We ran transition-state theory on HSE06-D3(BJ)//r2SCAN+rVV10 on the reaction Ru(PhEt)(Et-chd) → Ru(PhEt)* + Et-chd (Ru(PhEt)(Et-chd) = (1-ethyl-1,4-cyclohexadiene)(ethylbenzene)ruthenium) at a full inhibitor layer of trimethoxy(propyl)silane (bound by Si(nPr)(OMe)3 + H* → SiC5H13O2* + CH4O; 2.8 per nm²) on a-SiO₂ with an OH site density of 4.1 sites/nm² (at a gas pressure of 10 Pa, in a 1.45 nm² simulation cell) (remark: not checked against measurements; crowded by its periodic images; from a constrained structure, not a true saddle; one patch of a glass that a learned potential made; the slab has a lower form; with estimated vibrations) and found that its common logarithm of the forward reaction rate coefficient (per second, from the adsorbed state) at 250 °C is -45.4. When the reaction C2H5* → CH3CH* + H* on Si-terminated PtSi(011) (axes b < a < c) is calculated with harmonic transition-state theory on optB88-vdW//rev-vdW-DF2 (remark: the same calculation in rev-vdW-DF2 missed its lab check on barriers), the log10 of the forward rate coefficient in s⁻¹ at 200 °C is -5.8, the log10 of the forward rate coefficient in s⁻¹ at 300 °C is -2.5, the log10 of the forward rate coefficient in s⁻¹ at 400 °C is -0.2 and the common logarithm of the rate constant of the back reaction in s⁻¹ per site, at 300 °C and unit coverages is 4.3.